Simulation summary

We ran PBEsol on CrP2 in P63/mmc and found that its elastic stiffness c33 is 485.4 GPa, its elastic stiffness c44 is 101.2 GPa, its ν$_{H}$ is 0.288, its polycrystalline longitudinal sound velocity is 7.473 km s⁻¹, its speed of sound (shear waves, polycrystal) is 4.075 km s⁻¹ and its θ$_{D}$^el is 561.1 K.
When In3Ga2P2As3 in R3m is calculated with MACE-MPA-0 (machine-learned potential), the lowest ω$_{opt}$(Γ) (< 0 if imaginary) is 35.04 cm⁻¹.
We ran HSE06+D3 on orthorhombic indium monosulfide (InS) in Fmm2 and found that its ρ is 4.490 g/cm3, its avg. NN distance r$_{NN}$ is 2.514 Å, its lattice constant a is 3.883 Å, its b is 16.74 Å, its unit-cell edge length c is 6.685 Å and its In-site bond distance averaged over the first neighbor shell is 2.514 Å. Measurements on InS (Pnnm) find a density of 5.18 g/cm³.
When Ti2MnVPt4 in Cmmm is calculated with MS-B86bl (remark: doubtful: it includes the strain energy of another functional's geometry), the heat of formation is -0.84 eV atom⁻¹.
When rhombohedral Cu$_{3}$VSe$_{3}$Te in R3m is calculated with LDA+U, the elastic stiffness c13 is 28.57 GPa, the elastic stiffness c33 is 64.60 GPa, the elastic stiffness c44 is 25.75 GPa, the ν$_{H}$ is 0.268, the polycrystalline longitudinal sound velocity is 3.441 km s⁻¹ and the speed of sound (shear waves, polycrystal) is 1.936 km s⁻¹.
We ran HSE06 on Zr4GeSi in I422 and found that its lowest ω$_{opt}$(Γ) (< 0 if imaginary) is 138.4 cm⁻¹.
When In2B3P5 in Imm2 is calculated with PET-OMAD-S (machine-learned potential), the volume per atom is 15.8 Å³/atom.
When ZnTiN2 in I-42d is calculated with r2SCAN (remark: doubtful: two programs disagree under PBEsol; without LO-TO splitting), the ω$_{max}$(Γ) is 771 cm⁻¹.
When rhombohedral Rb$_{4}$ZnAs$_{2}$ in R$\bar{3}$m is calculated with HSE06, the calculated smallest valence-to-conduction band gap at the same k-point is 1.354 eV.
When monoclinic Sc$_{3}$Hf$_{2}$ZrIr$_{6}$ in C2/m is calculated with PBEsol, the incompressibility is 201 GPa.
We ran optB88-vdW on CsAlSi in P-6m2 and found that its heat of formation is -0.20 eV atom⁻¹.
We ran r2SCAN+rVV10 on trigonal BaZnOSe in P3m1 and found that its volume per atom is 22.6 Å³/atom.
We ran r2SCAN+D3(BJ) on trigonal W$_{4}$S$_{5}$Se$_{3}$ in P3m1 (P = 1 GPa) and found that its calculated energy gap is 0.67 eV.
When orthorhombic Rb$_{2}$TeS$_{2}$ in Cmc2$_{1}$ is calculated with HISS, the volume per atom is 33.0 Å³/atom.
We ran PBEsol on InGa4Sb5 in R3m (at 3 GPa) and found that its lowest ω$_{opt}$(Γ) (< 0 if imaginary) is 25.32 cm⁻¹.
We ran r2SCAN on monoclinic LaYPd$_{2}$O$_{5}$ in Pm and found that its heat of formation is -2.40 eV atom⁻¹.
When triclinic LiAgHgSiSe$_{3}$Te in P1 is calculated with MACE-MPA-0 (machine-learned potential), the lowest ω$_{opt}$(Γ) (< 0 if imaginary) is 24.47 cm⁻¹.
We ran HSE06 on Ir3PtSi4 in P4/mmm (remark: doubtful: it includes the strain energy of another functional's geometry) and found that its heat of formation is -0.37 eV atom⁻¹.
We ran PBEsol+D3(BJ) on Ba2CaSeO6 in Fm-3m and found that its calculated energy gap is 2.52 eV.
We ran PBEsol on tetragonal CaCrMnP$_{2}$ in I$\bar{4}$m2 (+3% equibiaxial strain in (100)) and found that its volume per atom is 15.3 Å³/atom.
We ran SevenNet-l3i5 (machine-learned potential) on monoclinic Ag$_{2}$In$_{2}$SeS$_{3}$ in C2 (+1% equibiaxial strain in (001)) and found that its volume per atom is 26.4 Å³/atom.
When orthorhombic YLu$_{3}$Zr$_{2}$P$_{6}$ in Amm2 (+1.5% equibiaxial strain in (010)) is calculated with r2SCAN, the first-shell Lu bond distance (max.) is 2.822 Å and the relative change in the (010) interplanar spacing is -0.356 %.
When Sc3N2 in C2/m is calculated with r2SCAN+rVV10, the density of states N(E) averaged over approximately E$_{F}$ ± 0.4 eV is 0.362 states/eV per atom.
We ran HISS on tetragonal Na$_{2}$SrSiO$_{4}$ in I$\bar{4}$2m and found that its elastic stiffness c33 is 124.3 GPa, its elastic stiffness c44 is 36.74 GPa, its ω$_{max}$(Γ) of the simulation cell is 897.4 cm⁻¹, its ν$_{H}$ is 0.334, its polycrystalline longitudinal sound velocity is 5.816 km s⁻¹ and its speed of sound (shear waves, polycrystal) is 2.902 km s⁻¹.